First-principles data

interstitial H in amorphous In-Ga-Zn oxide (In:Ga:Zn = 1:1:2), charge -1, as a hydroxyl whose O is bonded to Ga at 1.88 Å, Zn at 2.03 Å, In at 2.30 Å, with the next O 1.51 Å from H
functional: r²SCAN
remark: a learned potential made the glass; this method's wavenumbers just missed their lab check
harmonic O-H stretching frequency: 2446 cm^-1
d_O-H: 1.033 Å
Bader atomic charge of H: 0.63 e

isolated system of one neutral germanium atom and one neutral cadmium atom, most stable electronic state found, plus sign indicates excess positive charge on the Cd side
functional: scalar-relativistic r2SCAN
μ(R = 1.4 Å): 0.29 D
μ(R = 1.5 Å): 0.62 D
μ(R = 1.6 Å): 0.91 D
μ(R = 1.8 Å): 1.42 D
μ(R = 2 Å): 1.82 D
μ(R = 2.2 Å): 2.10 D

clean W(110), reaction [C4H10O3Si]H* + MoCl5 → [C4H10O3Si]MoCl4* + HCl at a full inhibitor layer of butyltrihydroxysilane (bound by Si(nBu)(OH)3 → SiC4H11O3* + ½ H2; 5.4 per nm²), lateral cell area 1.48 nm², under 10 Pa of gas
functional: transition-state theory on r2SCAN+rVV10
remark: not checked against measurements; each molecule is taken to wait as the bound ion; from a constrained structure, not a true saddle; with estimated vibrations
log10 of the reactive uptake coefficient at 400 °C: -9.6

clean Cu(111), reaction Ru(tmm)(CO)3 → Ru(tmm)(CO)2* + CO* (Ru(tmm)(CO)3 = tricarbonyl(trimethylenemethane)ruthenium) at a full inhibitor layer of benzenethiol (bound by PhSH → C6H5S* + ½ H2; 5.4 per nm²), less one molecule per cell,, 1.48 nm² supercell
functional: optB88-vdW//r2SCAN+rVV10
remark: not checked against measurements; the inhibitors move aside, over an unknown barrier
reaction energy from the separated reactants to the adsorbed products: 3.45 eV

gamma-InSe [R3m], interstitial P
functional: DD-RSH-CAM
remark: a lower state may be missing; this method missed its lab check
transition level ε(1+/0) measured from the VBM: 0.53 eV
donor ionization energy (1+/0): 0.92 eV
acceptor ionization energy (0/1-): 0.82 eV
transition level ε(0/1-) measured down from the CBM: 0.63 eV

a Si dangling bond (backed by three Si) with added OH near the interface of HfO2 on Si(001), 0.7 Å into the Si from interface 2, the lower (001) face of Si against HfO2
functional: HISS
remark: one site in one model; shallow levels aren't counted; a lower structure may be missing; the passivant also bonds to other atoms; a nearby site is lower; a lower state of another sort isn't counted
charge state of lowest formation energy over the whole Si band gap: 0.00 e

reaction Ru(cymene)* + O* → Ru(cyclo[C(CH(CH3)2)CHCHC(CH2)CHCH])* + OH* on Ru(0001), cymene: p-cymene
functional: harmonic transition-state theory on rev-vdW-DF2
remark: this method missed its lab check on barriers; no saddle, and the path may rise further
log10 of the forward rate constant in s⁻¹ at 200 °C, per site at unit coverages: -1.9
log10 of the forward rate constant in s⁻¹ at 300 °C, per site at unit coverages: 0.6
log10 of the forward rate constant in s⁻¹ at 400 °C, per site at unit coverages: 2.4
log10 of the reverse rate constant in s⁻¹ at 300 °C, per site at unit coverages: 2.1

molybdenite (MoS2) [P6_3/mmc], indium substituting for molybdenum (InMo)
functional: r2SCAN+rVV10 with HSE06 band edges
remark: a lower state may be missing; this method missed its lab check
maximum stable charge state, q_max: 0.00 e

gas-phase ligand exchange Ir(acac)(CO)2 + SiH3N(CH3)2 → Ir(N(CH3)2)(CO)2 + SiH3OC(CH3)(CHC(CH3)(O)), acac: acetylacetonate
functional: ωB97M-V//ωB97X-D3(BJ)
remark: not checked against measurements; a far lower saddle may exist
enthalpy of the singlet transition state for step 2 of 2 relative to the separated reactants at 298 K: 75.5 kJ mol⁻¹

methylated amorphous SiO2 with 2.8 × 10¹⁴ Si-CH3/cm² and 1.4 × 10¹⁴ OH/cm² (SiOCH model), tricarbonyl(1,3-cyclohexadiene)ruthenium adsorbed, 1.45 nm² supercell
functional: optB88-vdW//r2SCAN+rVV10
remark: not checked against measurements; one patch of a glass that a learned potential made; the slab may have a lower form
non-dissociative adsorption energy (negative if bound): -0.85 eV

gas-phase reaction NH2Br → NHBr + H
functional: a collision-limit estimate on ωB97M(2)//PBE0-D3(BJ)
remark: not checked against measurements
common logarithm of an upper bound on the high-pressure-limit rate constant in s⁻¹ at 200 °C: -26.6
common logarithm of an upper bound on the high-pressure-limit rate constant in s⁻¹ at 300 °C: -19.0
common logarithm of an upper bound on the high-pressure-limit rate constant in s⁻¹ at 400 °C: -13.7

amorphous Ga2O3, Ga atom (bonded to 4 O; 3.46 Å from the defect) at an O vacancy holding two H (charge 0; as two H on metals; the missing O was bonded to 3 Ga; nearest metals Ga at 1.7 Å, Ga at 1.9 Å, Ga at 2.1 Å, Ga at 2.9 Å and Ga at 3.2 Å)
functional: LAK on r2SCAN geometries
remark: such values missed their lab check; a learned potential made the glass
NQCC C_Q for Ga-71: -17.3 MHz

YPdPb [P-62m], r2SCAN-optimized geometry
functional: HSE06 + Boltzmann transport with a constant mean free path
remark: not checked against measurements
[ρ(B) − ρ(0)]/ρ(0) (orbital, B ⊥ J, mean of three axes, Bλ = 100 T nm): 1.5 %
[ρ(B) − ρ(0)]/ρ(0) (orbital, B ⊥ J, mean of three axes, Bλ = 1000 T nm): 44 %
orbital LMR at B × MFP = 100 T nm (mean of three axes): 0.56 %
orbital LMR at B × MFP = 1000 T nm (mean of three axes): 16 %

non-crystalline Si3N4 with 4.3 surface NH2 and 4.3 surface NH per square nanometer, WCl5 adsorbed, 1.16 nm² supercell
functional: transition-state theory on r2SCAN+rVV10
remark: not checked against measurements; includes a surface proton's move; one patch of a glass that a learned potential made; the slab has a lower form
Arrhenius parameter Ea of molecular desorption at 250 °C: 2.19 eV
log10 of the pre-exponential factor for molecular desorption in s⁻¹ at 250 °C: 18.9
log10 k_des (k_des in s⁻¹) for desorption of the intact molecule at 150 °C: -7.3
log10 k_des (k_des in s⁻¹) for desorption of the intact molecule at 250 °C: -2.3
log10 k_des (k_des in s⁻¹) for desorption of the intact molecule at 350 °C: 1.1
log10 k_des (k_des in s⁻¹) for desorption of the intact molecule at 450 °C: 3.5

3C-SiC [F-43m], chlorine substituting for carbon (ClC), 3C polytype, charge +2, spin 1/2, about Td symmetry, nucleus: C with 4 Si at 1.82 to 1.92 Å, 1.82 Å from the atom with the most spin, mean of 12 alike
functional: r2SCAN on HSE06 geometries
remark: the cell is far too small for this state; in a test radical the isotropic part was over 25% off the all-electron value
isotropic ¹³C hyperfine coupling constant: 3.23 MHz
anisotropic ¹³C HFC A_aniso (A∥ = A_iso + 2A_aniso): -0.27 MHz

gas-phase reaction Ti(CH3)2Cp2 → Ti(CH2)Cp2 + CH4
functional: transition-state theory on PBE0-D3(BJ) with Lindemann falloff
remark: the same calculation in ωB97M-V missed its lab check on main-group rates
log10(k_uni/s⁻¹) at 300 °C, 100 Pa N2 buffer gas: 0.9

clean TiN(100) slab, C atom (in C3H5O2; bonded to 3 H and C) of reacted EtCOOH (split into C3H5O2 (on Ti) and H (on Ti)), adsorption density 0.86 nm⁻²
functional: PBEsol ΔSCF on r2SCAN+rVV10 geometries
remark: not checked against measurements; other products may be lower; the hole is probably overscreened in this small cell; a charge-transfer final state, so the main line may lie higher
C 1s core-electron binding energy shift (ΔCEBE) from C bonded to 3 H and C in an isolated EtCOOH molecule, with the adsorbate-free slab's work function added: -1.99 eV

gaseous GeH3F, name: fluorogermane
functional: ωB97M-V//ωB97X-D3(BJ)
remark: not checked against measurements
IE_ad (rearranged cation structure): 10.04 eV

dissociation of CHF2CF2CH2F into CHF2CFCH2F and F in the gas phase, parent molecule: 1,1,2,2,3-pentafluoropropane
functional: ωB97M-V//ωB97X-D3(BJ)
remark: not checked against measurements
dissociation energy at 0 K: 5.04 eV

gaseous AlMe(hfac), name: (hexafluoroacetylacetonato)(methyl)aluminium
functional: ωB97M-V//ωB97X-D3(BJ)
energy of the relaxed cation relative to the cation at the neutral geometry: -0.51 eV

clean (10-10) facet of wurtzite-structure ZnO, reaction Zn* + 2 HCl(g) + DME(g) → Zn vacancy holding 2 H + ZnCl2(DME)(g) (DME = 1,2-dimethoxyethane) at a top Zn atom (originally bonded to 3 O), 1.34 nm² surface cell
functional: RPBE//r2SCAN+rVV10
remark: not checked against measurements
ΔE_overall per atom removed: -2.01 eV

Ti2N [P4_2/mnm], tin substituting for nitrogen (SnN)
functional: r²SCAN
remark: not checked against measurements
solution energy of Sn relative to bulk Sn and N2: 9.63 eV

rutile GeO2 [P4_2/mnm], fluorine substituting for oxygen paired with arsenic substituting for germanium (FO–AsGe), charge 0, atom: Ge with 5 O at 1.82 to 1.87 Å and 1 F at 1.94 Å, 1.9 Å from the defect
functional: PBEsol ΔSCF on r2SCAN geometries
remark: such values missed their lab check
Ge 2p core-level shift relative to the perfect crystal: 0.32 eV

InGaZnO4 [P2/m], zinc vacancy paired with tin substituting for gallium (VZn–SnGa), Ga and Zn ordered in rows, charge 0, spin 1/2, about C1 symmetry, nucleus: Sn with 5 O at 1.95 to 2.05 Å, part of the defect, 4.84 Å from the atom with the most spin
functional: HSE
remark: this charge is never the stable one
N↑ − N↓ in the atom's Voronoi cell: 0.000 electrons

CH2-bridged OSG (SiCOH) with CH2 at 25% of the bridging sites (modeled as Si32C16O48H32), one Ar atom
functional: transition-state theory on PBE0-D3(BJ) on r2SCAN+rVV10 geometries
remark: not checked against measurements; the glass is a bond-switching model; may hold only below about 10^5 Pa; uncertain by an order of magnitude or more; a real film may be far more permeable
decadic logarithm of the gas permeability coefficient in mol/(m s Pa), low-concentration limit, 25 °C, median of 5 model cells: -25.6

non-crystalline Ga-Zn oxide of metal composition Ga:Zn = 1:5, O atom (bonded to 4 Zn; 2.77 Å from the defect) at an O vacancy holding one H (charge -1; as H on metal; the missing O was bonded to 1 Ga and 3 Zn; nearest metals Zn at 1.4 Å, Zn at 1.9 Å, Zn at 2.0 Å, Ga at 2.3 Å and Zn at 3.3 Å)
functional: HSE06 on r2SCAN geometries
remark: such values missed their lab check; a learned potential made the glass; it may ionize in a larger cell; metals trap two of the electrons, and in HSE06 such forms are almost never as stable as charge +1
C_Q (e²qQ/h) of ¹⁷O: -3.50 MHz

metal-insulator-metal stack of monoclinic (010) HfO2 with (001) TiN electrodes, added C atom (bonded to 1 Ti at 2.03 Å and 3 Hf at 2.06 to 2.44 Å; 2.2 Å into the monoclinic HfO2(010) from the electrode's outer plane) at C on O's site (2.2 Å into the monoclinic HfO2(010) from the electrode's outer plane) in a stack
functional: LAK ΔSCF on r2SCAN geometries
remark: atoms' shifts narrowly missed their lab check; one small model of the interface; the stack has a lower, rebuilt form; includes a wider rearrangement of the stack; the oxide's binding energies are probably too high
BE(C 1s) from the Fermi level after calibration against a single measured line: 281.23 eV

amorphous 1:1:4 indium-gallium-zinc oxide, O atom (neighbours Zn at 1.91 Å (which has 4 O), Zn at 1.93 Å (4 O), Zn at 2.02 Å (3 O), Zn at 2.14 Å (3 O); 2.83 Å from the defect) at an O vacancy (charge 0; the missing O was bonded to 4 Zn; nearest metals Zn at 1.7 Å, Zn at 1.9 Å, Zn at 1.9 Å, Zn at 3.0 Å and In at 3.4 Å)
functional: LAK with a full core hole on r2SCAN geometries
remark: such values missed their lab check; a learned potential made the glass
O K-edge absorption onset shift relative to the same atom without the defect: -0.71 eV
change in oxygen K-edge X-ray absorption centroid energy from that of the same atom without the defect: -0.13 eV

freestanding anatase-phase (I41/amd) TiO2 nanosheet with (100) faces and 8 cation layers, (2×1) surface cell of 72 Å², 4 HF adsorbed per side
functional: r2SCAN+rVV10
remark: not checked against measurements
Δd_1,2/d_bulk (cation layers counted from the surface, average of both surfaces): 3.0 %
Δd_2,3/d_bulk (cation layers counted from the surface, average of both surfaces): -2.2 %
Δd_3,4/d_bulk (cation layers counted from the surface, average of both surfaces): 2.0 %
Δd_4,5/d_bulk (cation layers counted from the surface, average of both surfaces): -1.7 %

gas-phase reaction Rh(thd)3 + H2 → RhH(thd)2 + Hthd, thd: 2,2,6,6-tetramethyl-3,5-heptanedionato
functional: ωB97M-V//PBE0-D3(BJ)
remark: not checked against measurements; oxidative addition wasn't searched
one-step activation enthalpy at 298 K relative to the separated reactants: 154.8 kJ mol⁻¹
Gibbs free energy of activation at 298 K and 1 bar (one step, relative to separated reactants): 184 kJ mol⁻¹
Gibbs free energy of activation at 500 K and 1 bar (one step, relative to separated reactants): 205 kJ mol⁻¹
Gibbs free energy of activation at 700 K and 1 bar (one step, relative to separated reactants): 226 kJ mol⁻¹

CrB-type SrGe [Cmcm], r2SCAN structure, axes c < a < b
functional: r2SCAN+SOC + Boltzmann transport with a constant mean free path
remark: the same calculation in r2SCAN missed its lab check; so anisotropic that a polycrystal's value can lie far from the mean
ordinary low-field Hall coefficient RH for B ∥ a at 295 K (negative for electrons): -18.6 ×10⁻¹⁰ m³/C
low-field Hall coefficient R0 for H ∥ b at T = 295 K: 7.98 ×10⁻¹⁰ m³/C
ordinary Hall coefficient R0 in the low-field limit (T = 295 K, H ∥ c, negative for electrons): -17.7 ×10⁻¹⁰ m³/C
directional mean of the ordinary Hall coefficient for ωcτ ≪ 1 at 295 K (RH < 0 for electrons): -9.44 ×10⁻¹⁰ m³/C

Si2N2O [Cmc21], vacancy of O next to a vacancy of O, charge +1, spin 1/2, about Cs symmetry, nucleus: O with 2 Si at 1.63 to 1.64 Å, 3.68 Å from the atom with the most spin, mean of 2 alike
functional: HSE
remark: this charge is never the stable one
¹⁷O isotropic hyperfine coupling constant: -3.13 MHz
electron–nuclear dipolar coupling constant T for ¹⁷O (A∥ = A_iso + 2T): -0.43 MHz
nuclear quadrupole coupling constant of ¹⁷O: -5.74 MHz
asymmetry of the EFG tensor: 0.06
N↑ − N↓ in the atom's Voronoi cell: 0.003 electrons
p-orbital spin population in the atom's PAW sphere: 0.002 electrons